Computed values

When AuBaSF in Cmme (at a temperature of 300 K) is calculated with r2SCAN, the lattice thermal conductivity within one 100 nm grain (a) is 2.2 W/(m K), the lattice thermal conductivity within one 100 nm grain (b) is 1.9 W/(m K) and the lattice thermal conductivity within one 100 nm grain (c) is 0.99 W/(m K).
We ran r2SCAN on BaSrRhO3 in C2/m (at 600 K) (remark: metallic, and in good metals electrons carry most of the heat; the lattice part leaves out scattering by electrons, so may be too high) and found that its lattice thermal conductivity within one 100 nm grain (a) is 1.7 W/(m K), its lattice thermal conductivity within one 100 nm grain (b) is 3.0 W/(m K) and its lattice thermal conductivity within one 100 nm grain (c) is 1.5 W/(m K).
We ran r2SCAN on calcium magnesium oxide (CaMg3O4) in Pmmm (at a temperature of 600 K) and found that its lattice thermal conductivity within one 100 nm grain (a) is 4.9 W/(m K), its lattice thermal conductivity within one 100 nm grain (b) is 3.6 W/(m K) and its lattice thermal conductivity within one 100 nm grain (c) is 3.4 W/(m K).
When Er3CrS6 in Pnnm (at 300 K) is calculated with r2SCAN, the lattice thermal conductivity within one 100 nm grain (a) is 1.0 W/(m K), the lattice thermal conductivity within one 100 nm grain (b) is 1.1 W/(m K) and the lattice thermal conductivity within one 100 nm grain (c) is 3.7 W/(m K).
We ran r2SCAN+rVV10 on P2S3 in Pmn21 (at 600 K) and found that its lattice thermal conductivity within one 100 nm grain (a) is 3.5 W/(m K), its lattice thermal conductivity within one 100 nm grain (b) is 0.40 W/(m K) and its lattice thermal conductivity within one 100 nm grain (c) is 1.7 W/(m K).
We ran r2SCAN+U on barium yttrium manganese oxide (Ba4YMn3O12) in R-3m (at a temperature of 300 K) and found that its lattice thermal conductivity within one 100 nm grain (a) is 1.7 W/(m K), its lattice thermal conductivity within one 100 nm grain (b) is 1.7 W/(m K) and its lattice thermal conductivity within one 100 nm grain (c) is 1.9 W/(m K).
When barium magnesium arsenide (Ba3Mg2As4) in C2/m (at a temperature of 600 K) is calculated with r2SCAN+rVV10, the lattice thermal conductivity within one 100 nm grain (a) is 0.80 W/(m K), the lattice thermal conductivity within one 100 nm grain (b) is 1.3 W/(m K) and the lattice thermal conductivity within one 100 nm grain (c) is 0.71 W/(m K).
We ran r2SCAN on MoSmO4F in P21/c (at a temperature of 600 K) and found that its lattice thermal conductivity within one 100 nm grain (a) is 1.1 W/(m K), its lattice thermal conductivity within one 100 nm grain (b) is 1.0 W/(m K) and its lattice thermal conductivity within one 100 nm grain (c) is 1.3 W/(m K).
When PdPtS2 in Pmna (at 600 K) is calculated with r2SCAN, the lattice thermal conductivity within one 100 nm grain (a) is 10 W/(m K), the lattice thermal conductivity within one 100 nm grain (b) is 9.1 W/(m K) and the lattice thermal conductivity within one 100 nm grain (c) is 10 W/(m K).
We ran r2SCAN+U on ScWF6 in R-3 (at 300 K) and found that its lattice thermal conductivity within one 100 nm grain (a) is 3.2 W/(m K), its lattice thermal conductivity within one 100 nm grain (b) is 3.2 W/(m K) and its lattice thermal conductivity within one 100 nm grain (c) is 4.2 W/(m K).
We ran r2SCAN on indium(III) iodate (In(IO3)3) in P63 (at a temperature of 600 K) and found that its lattice thermal conductivity within one 100 nm grain (a) is 0.73 W/(m K), its lattice thermal conductivity within one 100 nm grain (b) is 0.73 W/(m K) and its lattice thermal conductivity within one 100 nm grain (c) is 0.62 W/(m K).
When BaZn2Si2O7 in Cmcm (at 300 K) is calculated with r2SCAN, the lattice thermal conductivity within one 100 nm grain (a) is 2.4 W/(m K), the lattice thermal conductivity within one 100 nm grain (b) is 1.4 W/(m K) and the lattice thermal conductivity within one 100 nm grain (c) is 2.3 W/(m K).
We ran r2SCAN on magnesium niobium oxide (Mg3Nb2O8) in Cmce (at a temperature of 600 K) and found that its lattice thermal conductivity within one 100 nm grain (a) is 3.9 W/(m K), its lattice thermal conductivity within one 100 nm grain (b) is 2.8 W/(m K) and its lattice thermal conductivity within one 100 nm grain (c) is 3.8 W/(m K).
When ThTe2I2 in C2/m (at a temperature of 300 K) is calculated with r2SCAN+rVV10, the lattice thermal conductivity within one 100 nm grain (a) is 0.65 W/(m K), the lattice thermal conductivity within one 100 nm grain (b) is 0.86 W/(m K) and the lattice thermal conductivity within one 100 nm grain (c) is 0.36 W/(m K).
We ran r2SCAN on CdLi2SiO4 in Pnma (at a temperature of 300 K) and found that its lattice thermal conductivity within one 100 nm grain (a) is 2.3 W/(m K), its lattice thermal conductivity within one 100 nm grain (b) is 5.4 W/(m K) and its lattice thermal conductivity within one 100 nm grain (c) is 3.3 W/(m K).
When post-perovskite PtCaO3 (at a temperature of 300 K) is calculated with r2SCAN, the lattice thermal conductivity within one 100 nm grain (a) is 30 W/(m K), the lattice thermal conductivity within one 100 nm grain (b) is 5.7 W/(m K) and the lattice thermal conductivity within one 100 nm grain (c) is 13 W/(m K).